First-principles data

Compound	Space group	Method	V/N [Å^3/atom]
YSc2Pd4In	R-3m	MACE-MPA-0 (machine-learned potential)	19